According to r2SCAN, CaLa2Te3 (P-3m1) has an electrical resistivity at 300 K of 60 μΩ-cm.